Simulation summary

compound & system & method & remark & 1σ spread of the Ga 2p core-level binding-energy shift over 6 sites where that atom is Ga [eV] & 1σ spread of the Zn 2p core-level binding-energy shift over 5 sites where that atom is Zn [eV] \\
\hline
InGaZnO$_4$ in the amorphous phase & nearest metal to an H on metal at an O vacancy holding two H (charge +2) & HSE06 ΔSCF on r²SCAN geometries & not checked against measurements; a learned potential made the glass; some sites include a lasting rearrangement of the glass & 0.23 & 0.46 \\